Computed values

Within r²SCAN, LaSb₂Zn₂ (P3̄m1) (nonmagnetic calculation) is found to have a ΔE_f of -0.6 eV/atom.
Within r2SCAN+rVV10, Cu₂FeGaS₄ (C2) is found to have a ΔE_f of -0.6 eV/atom.
MgZnTeSe (Cc) was studied in HSEsol, where its ΔE_f equals -0.9 eV/atom.
ordered CsI₀.₈Br₀.₂ (I4/m) was studied in r2SCAN+rVV10, where its ΔE_f equals -1.8 eV/atom.
Within PBE, AsTeTh (P4/nmm) is found to have a ΔE_f of -1.2 eV/atom.
LiCr2F6 (P1) was studied in r2SCAN+U, where its ΔE_f equals -2.9 eV/atom.
Within r²SCAN, Cs₂Pb₅Rh₃Tl₂ (P6̄2m) is found to have a ΔE_f of -0.2 eV/atom.
F₃O₂SnTa (P2₁/m) (nonmagnetic calculation) was studied in r2SCAN+rVV10, where its ΔE_f equals -2.8 eV/atom.